First-principles data

According to HSE, copper at the gallium position (CuGa) in beta-Ga2O3 [C2/m, #12] (charge 0, spin 1, on the Ga site with 6 O at a mean 2.00 Å, about Cs symmetry, nucleus: O with 3 Ga at 1.87 to 2.08 Å and 1 Cu at 1.98 Å, 1.98 Å from the atom with the most spin) has a ¹⁷O A-tensor eigenvalue of smallest magnitude of -13.2 MHz, an oxygen-17 hyperfine interaction tensor eigenvalue with the middle absolute value of -13.2 MHz, a largest-magnitude principal value of the ¹⁷O hyperfine tensor of -52.5 MHz and a core spin-polarisation contribution to A_iso(¹⁷O) of 10.5 MHz.
According to HSE06 ΔSCF on r2SCAN+rVV10 geometries, an N atom (in C12H33HfN4; bonded to 2 C and Hf, and to Zr of the surface) of reacted Hf(NEtMe)4 (turned into C12H33HfN4 (with H from the slab, on O and Zr)) on hydroxylated m-ZrO2(-111) slab with 4.5 bridge-bonded OH per nm² of surface (adsorption density 0.75 nm⁻²) (remark: its lab check passed, but had no case like this; other products may be lower) has an EB(N 1s) (adsorbate-free surface E_vac = 0, calibrated to one experimental line) of 402.61 eV.
According to r²SCAN, an In atom (bonded to 5 O; 3.74 Å from the defect) at an O vacancy holding one H (charge +1; as H on metal; the missing O was bonded to 1 In, 1 Ga and 1 Zn; nearest metals In at 2.1 Å, Zn at 2.4 Å, Ga at 3.3 Å, In at 3.5 Å and Zn at 3.7 Å) in underdense amorphous InGaZnO4 of density 5.24 g/cm³ (remark: not checked against measurements; a learned potential made the glass; includes a lasting rearrangement of the glass; without the cell's charged background, about 0.2 eV higher per unit of positive charge; with the core hole its sign may differ) has an initial-state ΔBE(In 1s) vs. the In mean in the defect-free film of -0.51 eV and an initial-state chemical shift of the In 1s XPS binding energy from the same atom's defect-free value of -0.23 eV.
According to r2SCAN+rVV10, the etch step (*Si)3SiF + NH3(g) → (*Si)3Si(NH2) + HF(g) (NH3 replacing F) on fluorine-terminated silicon (111) with one Si-F bond per top-layer atom (simulation box with 1.15 nm² in-plane area) (remark: its k-points omit Γ, so the gap may be too wide) has a slab valence band maximum (VBM) including surface states, relative to vacuum, before reaction of -6.83 eV, an E_LUMO − E_vac of the slab before reaction of -5.53 eV, a vacuum-referenced energy of the slab's highest occupied state after reaction and desorption of any volatile product of -6.27 eV and a lowest unoccupied energy level of the slab relative to vacuum after the reaction step and removal of any gaseous product of -4.96 eV.
According to PBEsol ΔSCF on r2SCAN geometries, an O atom (bonded to 2 Zr at 2.02 to 2.04 Å and 1 W at 2.17 Å; 2.7 Å from the defect's centre; 2.1 Å into the orthorhombic Hf0.5Zr0.5O2 from the electrode's outer plane that the polarization points towards) at Cl on O's site (1.5 Å into the orthorhombic Hf0.5Zr0.5O2 from the electrode's outer plane that the polarization points towards) in a stack of W(001)/orthorhombic Hf0.5Zr0.5O2/W(001) stack with 6.0 extra O atoms per nm² (remark: atoms' shifts narrowly missed their lab check; one small model of the interface; the stack has a lower, rebuilt form; includes a wider rearrangement of the stack; the shift's zero is unsure by a few tenths of an eV) has a core-level O 1s binding-energy shift (relative to the mean line 3 to 5.5 Å from the metal in the orthorhombic Hf0.5Zr0.5O2 without the defect) of -0.29 eV, an initial-state part of the O 1s shift (relative to the mean line 3 to 5.5 Å from the metal in the orthorhombic Hf0.5Zr0.5O2 without the defect) of 0.16 eV and a final-state (screening) part of the O 1s shift (relative to the mean line 3 to 5.5 Å from the metal in the orthorhombic Hf0.5Zr0.5O2 without the defect) of -0.45 eV.
According to r²SCAN, the W(110)/Rh(111) bcc/fcc interface (bottom layer named first, 5:6 surface-cell coincidence, residual strain ≤ 1.9%, close-packed rows at 19° to those of the preceding crystal) (remark: an idealized interface; a lower structure may exist) has an interplanar spacing across the interface between the lower W and upper Rh crystals of 2.25 Å and a shortest W–Rh distance across the interface between the lower W and upper Rh slabs of 2.44 Å.
At the HSE06 on r2SCAN+rVV10 geometries level, wurtzite AlN with Lu on 16.7% of the cation sites ((0001) film at -2% biaxial strain, one quasi-random Al40Lu8N48 cell, lowest unconstrained path found for polarization reversal in 48 formula units) (remark: not checked against measurements) shows a ferroelectric switching barrier of 67.7 meV per formula unit.
At the ωB97M-V//r2SCAN+rVV10 level, HfCl4 adsorbed on bare amorphous Al2O3 (coverage 0.90 per nm², intact) (remark: not checked against measurements; one small patch, and a learned potential made the glass; at best metastable, as a reacted form is lower in r2SCAN+rVV10) shows an E_ads (negative for stable adsorption) of -3.14 eV.